DFT results

ThAl2Ge2 (space group P-3m1) by DFT (r2SCAN) => volume 22 Å³ per atom